compound & space group & theory & result \\
\hline
KZn4Sb3O12 & R3 & GW (G₀W₀@r²SCAN) & calculated min. direct gap 4.49 eV; quasiparticle weight at the valence band maximum 0.77; QP weight at the CBM 0.83; calculated band-gap energy (incl. SOC) 4.28 eV; calculated spin-orbit-corrected direct band-gap energy 4.49 eV \\
Pb1 Te2 & I4/mcm & r²SCAN+rVV10 & modulus of elasticity in shear 17.6 GPa; elastic modulus 46.4 GPa; Poisson's ratio (μ) 0.32; density 7.75 g/cm3; bulk modulus B 42.9 GPa; elastic anisotropy index Aᵁ 2.2 \\
C$_{18}$H$_{30}$CoN$_8$O$_{10}$ & P$\bar{1}$ & r²SCAN+rVV10 & volume per atom 8.6 Å3/atom \\
Pt3 Sn1 Sr3 & Cmcm & DFT (r2SCAN) & real permittivity ε′ at 633 nm -0.97; imaginary part of the dielectric constant at a wavelength of 633 nm 12 \\
Heusler Pd$_2$MnSn & - & DFT (r2SCAN) & unscreened Drude ħω_p 6.80 eV; lowest plasmon excitation energy 12.83 eV; −ε$_1$/ε$_2$ at 633 nm 0.54; solar absorptivity of the opaque material 38 %; fraction of daylight transmitted by a 10-nm-thick film 51 %; mean imaginary dielectric constant ε₂ due to interband transitions at wavelengths of 800 to 2500 nm 9.6 \\
Hf2 Nb1 Pt1 & P4/mmm & DFT (r2SCAN) & C$_{11}$ 209 GPa; C$_{12}$ 175 GPa; C$_{13}$ 122 GPa; C$_{33}$ 223 GPa; C$_{44}$ 74.2 GPa; C$_{66}$ 75.2 GPa \\
CaNi2As2 & P-3m1 & DFT (r2SCAN) & hyperbolic bandwidth 0.00 eV; mean imaginary dielectric constant ε₂ due to interband transitions at wavelengths of 800 to 2500 nm 22 \\
cubic KCdF3 & Pm-3m & r²SCAN + spin-orbit coupling & valence-band spin splitting 0.00 meV; VB spin-splitting coefficient α 0.00 eV Å; conduction-band spin splitting Δ$_c$ 0.00 meV; conduction band spin splitting parameter α$_c$ 0.00 eV Å \\